Calculated properties

We ran rev-vdW-DF2//r²SCAN+rVV10 on the etch step (*O)SiF(CH3)2 + HCl(g) → *OH + SiClF(CH3)2(g) (HCl breaking the last Si-O back bond) on α-cristobalite SiO₂(101) surface with 4.9 single silanols/nm² (computational cell spanning 1.63 nm² in the surface plane) (remark: not checked against measurements) and found that its reactant adsorption energy (negative if bound) is -0.36 eV, its reaction energy from separated reactants to separated products is 0.40 eV, its energy of the adsorbed products relative to the separated reactants is -0.06 eV and its desorption energy of the gas-phase product is 0.45 eV.